Simulation summary

We ran PET-OMAD-S (machine-learned potential) on SnSi3 [P2/m] and found that its incompressibility is 70 GPa.

We ran GGA-PBEsol on NaCdIrH6 [F-43m, #216] and found that its incompressibility is 61 GPa.

When Nb6CN2 [P-31m, #162] is calculated with HSE, the incompressibility is 280 GPa.

We ran rVV10 on ordered PdSe0.5S1.5 [P-3m1, #164] and found that its incompressibility is 61 GPa.

We ran r²SCAN on ZnCo2In [P4/mmm, #123] and found that its incompressibility is 166 GPa.

We ran GGA-PBEsol on CaMg2NAs [P4/mmm, #123] and found that its incompressibility is 80 GPa.

We ran GGA-PBEsol on Be3CdZn3Se7 [R3m, #160] and found that its incompressibility is 67 GPa.

We ran MACE-MPA-0 (machine-learned potential) on Ba2FeAg [R3m, #160] and found that its incompressibility is 13 GPa.

When Mg3PbSe4 [Pmmm, #47] is calculated with PET-OMat-S (machine-learned potential), the incompressibility is 54 GPa.

When Ba3MgN2O [P4/mmm, #123] is calculated with HSE, the incompressibility is 59 GPa.

When Ga3AsSb2 [P-3m1] is calculated with GGA-PBEsol, the incompressibility is 68 GPa.

When Hg7S4Te3 [R3m, #160] is calculated with GGA-PBEsol, the incompressibility is 49 GPa.